Computed values

| formula | system | method | remark | result | experimental value |
|---|---|---|---|---|---|
| Fm-3m TbTe(100) on P-4m2 InGaSb2(100) [zincblende (110)] | - | r²SCAN+rVV10 | this method failed a lab check: work of separation | work of separation 0.96 J/m² | - |
| Ag(111)/layered boron nitride-type BN(0001) interface | - | r²SCAN+rVV10 | this method failed its lab check | work of separation 0.44 J/m²; work of adhesion (at most twice the metal's surface energy) 0.44 J/m²; contact angle 130 degrees | Ag on BN (cubic): work of adhesion = 0.18 J/m² (polycrystal, liquid metal, high pressure high temperature contact, from solidified droplets, wetting angle) |
| NbPt2 contact on InP(100) | - | r²SCAN with HSE06 band edges | this method failed its lab check | electron barrier 0.49 eV; hole barrier 0.85 eV | - |
| ZnGeAs2(110) on top of ZnSnP2(110) | - | r²SCAN+rVV10 | - | work of separation 1.82 J/m²; shortest distance across 2.34 Å; interface dipole -0.01 eV | - |
| NiGa contact on GaSb(100) | - | r²SCAN with HSE06 band edges | this method failed a lab check: a barrier's change between two contacts on one III–V crystal; this method failed a lab check: a barrier's change between two nitrides or other such compounds on Si or Ge | electron barrier 0.42 eV; hole barrier 0.12 eV | - |
| P-3c1 Mg4Ta2O9(0001) on R-3m Sr3P2O8(0001) | - | r²SCAN+rVV10 with HSE06 band edges | - | valence offset (film less substrate) 0.13 eV; conduction offset (film less substrate) -1.52 eV | - |
| WC(10-11) on top of MoO3(100) | - | r²SCAN+rVV10 | - | shortest distance across 1.83 Å; interface dipole -2.30 eV | - |
| interfacial tin impurity on germanium lattice sites, NiGe(001) on Ge(001) | 1.03×10¹⁴ atoms/cm² | r²SCAN | the contact is strongly strained; an idealized interface; this method failed its lab check | energy relative to the main interface site (in place of Ge, in the interior of NiGe) 0.56 eV | - |
| interstitial O at the Ge/Si(110) interface | 1.59×10¹⁴ atoms/cm² | r²SCAN | - | energy relative to the main interface site (as an interstitial, in the interior of Si) 0.03 eV; energy relative to the main interface site (as an interstitial, in the interface) 0.00 eV; energy relative to the main interface site (as an interstitial, in the interior of Ge) 1.59 eV | - |
| Ti(0001) on top of AlSb(111)B | - | r²SCAN+rVV10 | - | shortest distance across 2.71 Å; interface dipole -0.66 eV | - |
| VPt contact on SiGe(110) | - | r²SCAN with HSE06 band edges | this method failed its lab check | electron barrier 0.80 eV; hole barrier 0.23 eV | - |
| NbSn2 contact on AlN(10-10) | - | r²SCAN | - | interface energy 2.21 J/m² | - |